Computed values

Task: estimate the HSE06 result for RbBiF6 (space group Fm-3m).
Answer: computed band gap Eg 5.72 eV